Computed values

Calculations on Ga_Si-C_Si in quartz (silicon(IV) oxide) (P3221) (charge 0, C1 symmetry, local vibrational mode: the 2nd highest of 2) with HSE06 at r2SCAN's lattice (remark: its lab check passed, but had no case like this) yield a harmonic wavenumber of 1441 cm-1.
With HSE06 hybrid DFT, we obtain for Si_Ga-Li_Zn in indium gallium zinc oxide (InGaZnO4) (P2/m) (chemically ordered cations, lowest-energy relaxed structure in each charge state) (remark: the supercell may bias an open shell's anisotropy; not checked against measurements) a change in formation energy at a hydrostatic volume change of -1.5% (charge +1, Fermi level at the valence band top) of -22 meV, a change in formation energy at a hydrostatic volume change of +1.5% (charge +1, Fermi level at the valence band top) of 8 meV, a change in formation energy at -2% biaxial strain in the (001) plane (charge +1, Fermi level at the valence band top) of -403 meV, a change in formation energy at +2% biaxial strain in the (001) plane (charge +1, Fermi level at the valence band top) of 345 meV, a change in formation energy at -1% strain under uniaxial stress along [100] (charge +1, Fermi level at the valence band top) of -27 meV and a change in formation energy at +1% strain under uniaxial stress along [100] (charge +1, Fermi level at the valence band top) of 24 meV.